With DFT-LDA, we obtain for Ge-doped BaZrO3 perovskite (1 Ge replacing Zr per 8 f.u.) (relaxed to zero stress, C2/m symmetry, referred to the pseudocubic cell with a ≤ b ≤ c) (remark: the same calculation in r2SCAN+rVV10 missed its lab check; its symmetry isn't settled) a wavenumber of the soft transverse optical phonon polarised along a of 118 1/cm, a frequency of the b-polarised soft phonon of 118 1/cm, a soft-mode wavenumber along c of 118 1/cm, a relative contribution of the soft mode to the lattice dielectric constant along a of 0.31, a soft-mode fraction of the ionic dielectric constant along b of 0.21 and a soft-mode share of the c-axis lattice permittivity of 0.21.
With DFT-LDA, we obtain for NaTaO3 in its perovskite form (coherently strained (110) film, biaxial ε_∥ = 0%, P-1 symmetry, referred to pseudocubic axes with b ≥ a) (remark: the same calculation in r2SCAN+rVV10 missed its lab check; r2SCAN+rVV10 missed a lab check of how strain shifts anatase's soft mode; the soft mode is very sensitive to the pseudopotentials) a wavenumber of the soft transverse optical phonon polarised along a of 97 1/cm, a frequency of the b-polarised soft phonon of 111 1/cm, a soft-mode wavenumber along c of 97 1/cm, a relative contribution of the soft mode to the lattice dielectric constant along a of 0.30, a soft-mode fraction of the ionic dielectric constant along b of 0.79 and a soft-mode share of the c-axis lattice permittivity of 0.54.
Calculations on a perovskite cell of 8 CaTiO3 units with co-substitution of 1 Ca by Bi and 1 Ti by Sc (SQS, no configurational averaging, zero stress, space group: P1, pseudocubic axes: a ≤ b ≤ c) with DFT-LDA (remark: the same calculation in r2SCAN+rVV10 missed its lab check; the perovskite cell's tilts and polarity may come from its cation order; functionals disagree on how polar it is; the cell is polar, so this may be a frozen ferroelectric's response) yield a wavenumber of the soft transverse optical phonon polarised along a of 81 1/cm, a frequency of the b-polarised soft phonon of 60 1/cm, a soft-mode wavenumber along c of 60 1/cm, a relative contribution of the soft mode to the lattice dielectric constant along a of 0.31, a soft-mode fraction of the ionic dielectric constant along b of 0.12 and a soft-mode share of the c-axis lattice permittivity of 0.12.
With GGA-PBEsol, we obtain for TiO2:P (rutile, 4 P_Ti and 1 V_Ti in 16 formula units) (lowest-energy arrangement identified, zero stress, space group P1, ideal rutile cell setting with a ≤ b) (remark: the same calculation in r2SCAN+rVV10 missed its lab check; the rutile cell can't hold a distortion that may lower it; the cell is polar, so this may be a frozen ferroelectric's response; undoped rutile TiO2 comes out much too soft) a wavenumber of the soft transverse optical phonon polarised along a of 78 1/cm, a frequency of the b-polarised soft phonon of 78 1/cm, a soft-mode wavenumber along c of 78 1/cm, a relative contribution of the soft mode to the lattice dielectric constant along a of 0.17, a soft-mode fraction of the ionic dielectric constant along b of 0.13 and a soft-mode share of the c-axis lattice permittivity of 0.13.
With r²SCAN+rVV10, we obtain for a rock-salt MgO supercell with 4 of its 16 Mg atoms replaced by Ba (SQS, no configurational averaging, zero stress, space group: P1, pseudocubic axes: a ≤ b ≤ c) (remark: this method missed its lab check; the rock-salt cell is probably only metastable; the rock-salt cell is partly reconstructed) a wavenumber of the soft transverse optical phonon polarised along a of 68 1/cm, a frequency of the b-polarised soft phonon of 97 1/cm, a soft-mode wavenumber along c of 138 1/cm, a relative contribution of the soft mode to the lattice dielectric constant along a of 0.16 and a soft-mode share of the c-axis lattice permittivity of 0.14.
With GGA-PBEsol, we obtain for a Ruddlesden-Popper Sr4Ti3O10 supercell (2 f.u.) containing 2 La and 2 Na on the Sr sublattice (lowest arrangement found, stress-free, space group Pc, the ideal Ruddlesden-Popper cell's axes a ≤ b) (remark: the same calculation in r2SCAN+rVV10 missed its lab check; the Ruddlesden-Popper cell can't hold tilts that may lower it; the cell is polar, so this may be a frozen ferroelectric's response; its symmetry isn't settled) a wavenumber of the soft transverse optical phonon polarised along a of 80 1/cm, a frequency of the b-polarised soft phonon of 80 1/cm, a soft-mode wavenumber along c of 182 1/cm, a relative contribution of the soft mode to the lattice dielectric constant along a of 0.17, a soft-mode fraction of the ionic dielectric constant along b of 0.17 and a soft-mode share of the c-axis lattice permittivity of 0.11.